DFT results

hybrid DFT (HSE06) run on Ti3Co2RuSi3 (Amm2) (remark: doubtful: it includes the strain energy of another functional's geometry) finished: energy of mixing from TiCoSi and TiRuSi in the P-62m structure = 6.828 meV/atom
hybrid DFT (HSE06) run on (110)-oriented CrZn₄ surface (I4/m, tetragonal), film thickness 8.4 Å finished: density of states within about 0.2 eV of the Fermi level = 0.278 states/eV per atom, largest spin moment on one atom = 3.827 μB